{"compound": "Y-Ga-Al compound YGaAl₂", "space_group": "P4/mmm", "system": "Pb substitutional on Al (Pb_Al), 1-in-16 replacement", "method": "HSE12s", "electronic density of states near the Fermi level (within about 0.4 eV) [states/eV per atom]": 0.317}
{"compound": "ordered In₀.₅Al₀.₅As₀.₅Sb₀.₅", "space_group": "Cm", "system": "neutral As on the In site (As_In) (next to 4 Sb), 32-atom supercell", "method": "rMS-RPBEl", "calculated ε(lowest unoccupied) − ε(highest occupied) [eV]": 0.000}
{"compound": "ordered Ba₀.₅Sr₀.₂₅Ca₀.₂₅", "space_group": "P4mm", "system": "neutral Ba on the Sr site (Ba_Sr), 32-atom cell, μi = μi(pure element)", "method": "r2SCAN", "defect formation energy [eV]": 0.05}
{"compound": "ScTaGa", "space_group": "P4/nmm", "method": "PET-OMat-S (machine-learned potential)", "formation energy per atom [eV atom⁻¹]": -0.38}